{"compound": "orthorhombic SnZrO4", "space_group": "No. 65", "system": "ion: O, by: vacancy, directions: 1", "method": "a learned potential (on structures that it relaxed and DFT didn't)", "activation energy for oxygen migration by the vacancy mechanism along the most favourable path, from a machine-learned interatomic potential [eV]": 1.42}
{"compound": "orthorhombic MgRb2O2", "space_group": "No. 72", "system": "ion: O, by: vacancy, directions: 1", "method": "a learned potential (on structures that it relaxed and DFT didn't)", "activation energy for oxygen migration by the vacancy mechanism along the most favourable path, from a machine-learned interatomic potential [eV]": 0.87}
{"compound": "monoclinic GaInCoO4", "space_group": "No. 10", "system": "ion: O, by: vacancy, directions: 1", "method": "a learned potential (on structures that it relaxed and DFT didn't)", "activation energy for oxygen migration by the vacancy mechanism along the most favourable path, from a machine-learned interatomic potential [eV]": 1.36}
{"compound": "Rb2BaO2", "space_group": "P-3m1", "system": "ion: O, by: vacancy, directions: 1", "method": "a learned potential (on structures that it relaxed and DFT didn't)", "activation energy for oxygen migration by the vacancy mechanism along the most favourable path, from a machine-learned interatomic potential [eV]": 0.36}
{"compound": "bixbyite Al2O3", "space_group": "No. 206", "system": "ion: O, by: vacancy, directions: 1", "method": "a learned potential (on structures that it relaxed and DFT didn't)", "activation energy for oxygen migration by the vacancy mechanism along the most favourable path, from a machine-learned interatomic potential [eV]": 0.69}
{"compound": "La2CoO4", "space_group": "I4/mmm", "system": "ion: O, by: vacancy, directions: 1", "method": "a learned potential (on structures that it relaxed and DFT didn't)", "activation energy for oxygen migration by the vacancy mechanism along the most favourable path, from a machine-learned interatomic potential [eV]": 0.54}
{"compound": "tetragonal Zr5Ge3O16", "space_group": "No. 82", "system": "ion: O, by: vacancy, directions: 1", "method": "a learned potential (on structures that it relaxed and DFT didn't)", "activation energy for oxygen migration by the vacancy mechanism along the most favourable path, from a machine-learned interatomic potential [eV]": 1.94}
{"compound": "tetragonal Zr11Ge5O32", "space_group": "No. 81", "system": "ion: O, by: vacancy, directions: 1", "method": "a learned potential (on structures that it relaxed and DFT didn't)", "activation energy for oxygen migration by the vacancy mechanism along the most favourable path, from a machine-learned interatomic potential [eV]": 1.54}
{"compound": "pyrochlore Ta2Ca2O7", "system": "ion: O, by: vacancy, directions: 1", "method": "a learned potential (on structures that it relaxed and DFT didn't)", "activation energy for oxygen migration by the vacancy mechanism along the most favourable path, from a machine-learned interatomic potential [eV]": 2.80}